Computed values

GGA-PBEsol run on K2C3O7 (space group C2) finished: density = 2.18 g cm⁻³